| crystal | case | theory | remark | reaction threshold energy from thermochemistry at 0 K [eV] |
|---|---|---|---|---|
| the gas-phase dissociative electron attachment e⁻ + MoCl4(thf)2 → MoCl4(thf)⁻ + THF | thf: tetrahydrofuran | PBE0-D3(BJ)//ωB97X-D3(BJ) | not checked against measurements | -1.79 |
| reaction Cr(CO)5(N2)(g) + e⁻ → Cr(CO)4(N2)(g) + CO⁺(g) + 2e⁻ | - | ωB97M-V//ωB97X-D3(BJ) | - | 15.75 |
| the gas-phase dissociative electron attachment e⁻ + Sb(NEtMe)2(OH) → Sb(NEtMe)2 + OH⁻ | - | r2SCAN-D4//ωB97X-D3(BJ) | not checked against measurements | 1.93 |
| the gas-phase dissociative ionization e⁻ + TeH(NEt2) → Te(NEt2)⁺ + H + 2 e⁻ | - | B2GP-PLYP-D3(BJ)//ωB97X-D3(BJ) | not checked against measurements; a ground state's spin is unsure | 9.61 |
| gas-phase ion-pair formation e⁻ + Co(CO)(NO)(NMe3) → Co(NO)(NMe3)⁻ (as loosely held pieces) + CO⁺ + e⁻ | - | ωB97M-V//ωB97X-D3(BJ) | not checked against measurements; spin-contaminated | 15.58 |
| the gas-phase dissociative electron attachment e⁻ + Cr(CO)4(PH3) → Cr(CO)3(PH3)⁻ + CO | - | B2GP-PLYP-D3(BJ)//ωB97X-D3(BJ) | not checked against measurements; the double hybrid and the other functionals disagree; spin-contaminated | 1.23 |
| the gas-phase dissociative ionization e⁻ + Co(CO)(NO)(thf) → Co(CO)(thf)⁺ + NO + 2 e⁻ | thf: tetrahydrofuran | r2SCAN-D4//ωB97X-D3(BJ) | not checked against measurements; the double hybrid and the other functionals disagree | 8.32 |
| the gas-phase dissociative electron attachment e⁻ + Nb(SiH3)Cl4 → Nb(SiH3)Cl3⁻ + Cl | - | CCSD(T)//ωB97X-D3(BJ) | not checked against measurements | 0.76 |